DFT results

compound	symmetry	functional	remark	K/μ	P-wave velocity VP [km/s]	vt [km/s]	mean sound velocity vm [km/s]	Debye temperature [K]	minimum lattice contribution to the thermal conductivity [W/(m K)]
Zr3Pd3In2Al	No. 38	r²SCAN	metallic, and in good metals electrons carry most of the heat	2.30	5.08	2.66	2.98	333	0.82
MgThN2	No. 62	r²SCAN	-	1.91	5.60	3.11	3.46	429	1.1
Zr4Pd3Pt	No. 6	r²SCAN	metallic, and in good metals electrons carry most of the heat	4.22	4.57	1.94	2.19	245	0.66
In4Se3S2	No. 12	r2SCAN+rVV10	metallic, and in good metals electrons carry most of the heat	1.90	3.89	2.16	2.41	247	0.54
Sc2Zr3Zn2	No. 160	r²SCAN	metallic, and in good metals electrons carry most of the heat	1.95	5.03	2.78	3.09	335	0.78
La3CoGaS7	P63	r²SCAN	-	2.14	4.49	2.41	2.69	282	0.64
NbRhB3	Cmcm	r²SCAN	metallic, and in good metals electrons carry most of the heat	1.71	8.21	4.71	5.23	737	2.2
Mg4ZnIn7	No. 164	r²SCAN	metallic, and in good metals electrons carry most of the heat	3.34	3.40	1.57	1.77	185	0.45
CdGa2Te2Se2	No. 5	r2SCAN+rVV10	-	1.89	3.40	1.90	2.11	205	0.43
HfZr3N	Cm	r²SCAN	metallic, and in good metals electrons carry most of the heat	2.11	5.09	2.74	3.06	340	0.82
FeCo7	No. 123	r²SCAN	metallic, and in good metals electrons carry most of the heat	2.31	6.07	3.18	3.55	477	1.4
MgInGa2	No. 123	r²SCAN	metallic, and in good metals electrons carry most of the heat	3.93	3.52	1.53	1.73	190	0.50
ZnFeP2O7	No. 2	r2SCAN+U	-	2.32	6.67	3.49	3.90	521	1.5
Au3Sn4	No. 12	r²SCAN	metallic, and in good metals electrons carry most of the heat	4.74	3.12	1.26	1.43	148	0.38
YSc2N3	No. 164	r²SCAN	-	1.32	8.93	5.48	6.05	777	2.1
ZrNbAu	P4/nmm	r²SCAN	metallic, and in good metals electrons carry most of the heat	3.08	4.41	2.10	2.36	262	0.67
CaAg2HfF8	Pmmm	r²SCAN	-	2.80	4.45	2.19	2.46	305	0.85
Cs2AgTaS4	Fddd	r2SCAN+rVV10	-	2.47	2.56	1.31	1.47	138	0.29
Zr3Rh2IrAl3	No. 189	r²SCAN	metallic, and in good metals electrons carry most of the heat	3.99	5.22	2.26	2.55	294	0.81
Pd3Ag4	No. 71	r²SCAN	metallic, and in good metals electrons carry most of the heat	3.20	4.17	1.96	2.20	260	0.70
ScHfRhCu	No. 216	r²SCAN	metallic, and in good metals electrons carry most of the heat	3.00	4.65	2.23	2.51	291	0.77
Sc2ZnAl9	No. 123	r²SCAN	metallic, and in good metals electrons carry most of the heat	2.52	6.49	3.31	3.70	431	1.1
SrLa2Sc2O7	I4/mmm	r²SCAN	-	1.95	6.72	3.71	4.13	508	1.3
Y5Cu4Al	No. 123	r²SCAN	metallic, and in good metals electrons carry most of the heat	1.96	4.64	2.56	2.85	306	0.70
Sr2ScPd4Sn3	P-4m2	r²SCAN	metallic, and in good metals electrons carry most of the heat	3.64	3.92	1.76	1.98	207	0.51
Rb2PbO3	No. 36	r²SCAN	-	2.48	3.40	1.74	1.95	213	0.51
Ba5(BO3)3Br	C2221	r²SCAN	-	3.05	4.34	2.07	2.33	267	0.70
CaZr4S8	C2/m	r²SCAN	metallic, and in good metals electrons carry most of the heat	1.73	4.80	2.74	3.05	313	0.68
La2Co3NiSi4	No. 115	r²SCAN	metallic, and in good metals electrons carry most of the heat	1.55	5.80	3.42	3.79	445	1.1
Ba2Ga5Sn3	No. 15	r²SCAN	metallic, and in good metals electrons carry most of the heat	3.12	3.30	1.56	1.76	177	0.41
NbPdGe	No. 62	r²SCAN	metallic, and in good metals electrons carry most of the heat	2.86	5.39	2.63	2.96	351	0.94
Sc4Sn2C	No. 139	r²SCAN	metallic, and in good metals electrons carry most of the heat	1.62	5.65	3.28	3.64	392	0.89